Hf2Pd3Ag (space group P4mm), -0.5% uniaxial strain along [001] / r2SCAN meta-GGA / lowest ω$_{opt}$(Γ) (< 0 if imaginary) 77.17 1/cm
CaPdF6 (space group Fm-3m) / DFT (PBEsol) / Poisson's ratio from the Hill-averaged bulk and shear moduli 0.337
Pd$_2$In$_3$ (space group P-3m1), ε_[11-20] = +2%, uniaxial / HISS (remark: doubtful: differences from other cells or methods may come from unequal k-meshes, smearings or other settings; without LO-TO splitting) / highest Γ-point phonon frequency 191 1/cm
LaWO$_4$ (space group Cmmm), with the lattice vectors of ScWO$_4$ / r2SCAN meta-GGA / electronic DOS in a window of about ±0.2 eV centered on the Fermi energy 0.288 states/eV per atom
B2 ruthenium aluminide (space group Pm-3m) / HSEsol / electronic DOS in a window of about ±0.2 eV centered on the Fermi energy 0.611 states/eV per atom / mean magnitude of the group velocity on the Fermi surface 6.928 10⁵ m/s
Co$_2$SbAsTe$_2$ (space group P2$_1$) / DFT (PBEsol) / atomic volume 18.5 Å^3/atom
In4Al2NP5 (space group Pm) / HISS / electron effective mass 0.15 m_e
MoPt$_6$Zn (space group P4/mmm) / r2SCAN+rVV10 / atomic volume 14.9 Å^3/atom
KLi$_2$SbS$_4$ (space group I-42m), +1.5% [110]/[001] shear strain / DFT (PBEsol) / strain-induced change in total energy 0.241 meV atom⁻¹ / shear component of the stress tensor 0.221 GPa
Ca$_2$Ag$_3$In (space group Cm) / r2SCAN meta-GGA / atomic volume 24.0 Å^3/atom
AlB2N2P (space group I-4m2), -3% uniaxial strain along [110] / DFT (PBEsol) (remark: doubtful) / lattice thermal conductivity parallel to c (300 K) 72.32 W/(m·K)
Ti$_3$CoRh$_2$ (space group P4/mmm) / LDA (VWN) / electronic DOS in a window of about ±0.4 eV centered on the Fermi energy 1.247 states/eV per atom / largest local magnetic moment (spin contribution) 0.000 μ_B
Heusler TaCo$_2$Ga, (001) biaxial strain, ε = -1.2% / DFT (PBEsol) / calculated bandgap energy 0.00 eV
SrAg2Al3 (space group P6/mmm), on the lattice of SrPd2Al3 / DFT (PBEsol) / electronic DOS in a window of about ±0.2 eV centered on the Fermi energy 0.287 states/eV per atom
In2BBi3 (space group Cm) / PET-OMAD-S (machine-learned potential) (remark: without LO-TO splitting) / highest Γ-point phonon frequency 490 1/cm
MoAl$_2$ (space group Cmcm) / DFT-LDA / electronic DOS in a window of about ±0.2 eV centered on the Fermi energy 0.305 states/eV per atom